Computed values

formula & symmetry & theory & r2SCAN band gap with spin-orbit coupling [eV] \\
\hline
Ca$_{2}$Fr$_{3}$H$_{7}$ & I4/mmm & r2SCAN with spin–orbit coupling & 3.14 \\
MgLi$_{2}$GeS$_{4}$ & Pmn2$_{1}$ & r2SCAN with spin–orbit coupling & 3.14 \\
Cs$_{2}$ZnFeC$_{6}$N$_{6}$ & Fm$\bar{3}$m & r2SCAN with spin–orbit coupling & 4.60 \\
C9H9N3O5 & P-1 & r2SCAN with spin–orbit coupling & 2.20 \\
BiLaO$_{4}$ & P2$_{1}$/c & r2SCAN with spin–orbit coupling & 1.36 \\
W$_{2}$InRbO$_{8}$ & P$\bar{3}$m1 & r2SCAN with spin–orbit coupling & 5.20 \\
CdP$_{4}$O$_{11}$ & P$\bar{1}$ & r2SCAN with spin–orbit coupling & 5.26 \\
LiCaP3O9 & P-1 & r2SCAN with spin–orbit coupling & 6.56 \\